First-principles data

Q: What does WC give for half-Heusler HfPdSn?
A: The calculated energy gap is 0.4 eV.

Q: What does TM give for YPtAl (space group P6̄2m) (remark: doubtful: the average over energy may be far from the value at the Fermi level itself, and can even change the other way)?
A: The average DOS within approximately ±0.2 eV of the Fermi level is 0.613 states/eV per atom.